Computed values

| compound | space group | theory | result |
|---|---|---|---|
| MoRb₃H₇ | Fmm2 | r²SCAN shifted to the HSE06 gap | direct absorption onset at α = 1 μm⁻¹ 3.39 eV; computed onset–gap separation (E_onset − E_gap) 0.15 eV; direct absorption onset at α = 10 μm⁻¹ 4.87 eV; direct contribution to the absorption coefficient at 589 nm 0.00 per μm; ideal solar cell efficiency for a 0.5 μm thick absorber with direct absorption only 1.1 % |
| Pb₃Zr₅Te | P6₃/mcm | DFT (r2SCAN) | λ at the reflectance dip 570 nm; reflectivity at the dip wavelength 42 % |
| Pu₂AgLi₃S₆ | C2/m | r²SCAN shifted to the HSE06 gap | refractive index n (λ → ∞) 2.89; optical permittivity ε_opt 8.33; index of refraction at 589 nm 2.51; long-wavelength birefringence 0.489; refractive-index anisotropy at 589 nm 0.360; direct absorption onset at α = 1 μm⁻¹ 1.35 eV |
| TaFr₂Br₆ | Fm3̄m | hybrid DFT (HSE06) | computed bandgap energy 1.3 eV |
| Zn₃RuBa | Imma | DFT (r2SCAN) | hyperbolic bandwidth 0.00 eV; mean imaginary part of the interband dielectric function from 800 to 2500 nm 24 |
| Sn₂CuSr | Cmcm | DFT (r2SCAN) | elastic modulus c11 68.5 GPa; elastic modulus c12 33.3 GPa; elastic modulus c13 38.2 GPa; elastic modulus c22 106 GPa; elastic modulus c23 47.3 GPa; elastic modulus c33 92.3 GPa |
| Ba2Mg4AuGe3 | P-4m2 | DFT (r2SCAN) | N(E_F) including spin-orbit coupling 0.24 per eV per atom |
| SrRa₃Te₄ | Cmmm | r²SCAN shifted to the HSE06 gap + SOC | refractive index n (λ → ∞) 2.30; optical permittivity ε_opt 5.30; index of refraction at 589 nm 2.51; long-wavelength birefringence 0.004; refractive-index anisotropy at 589 nm 0.007; direct absorption onset at α = 1 μm⁻¹ 2.45 eV |
| PdRhY₂ | P4/mmm | DFT (r2SCAN) | shear elastic modulus 25.1 GPa; Young's modulus 69.7 GPa; Poisson's ratio 0.39; volumetric mass density 7.77 g cm⁻³; bulk modulus 106 GPa; universal anisotropy index A^U 1.6 |
| GaInAu₂Sr | P4/nmm | DFT (r2SCAN) | average Bader charge of Sr 1.45 e; average Bader charge of Au -1.08 e; average Bader charge of In 0.38 e; average Bader charge of Ga 0.33 e |
| Pb₂OICl | Cmme | r²SCAN+rVV10 | average Bader charge of Pb 1.27 e; average Bader charge of O -1.24 e; average Bader charge of I -0.62 e; average Bader charge of Cl -0.68 e |
| In₃Cu₂Ca₃ | C2/m | DFT (r2SCAN) | ρλ along the worst axis 22.7 ×10⁻¹⁶ Ω m² |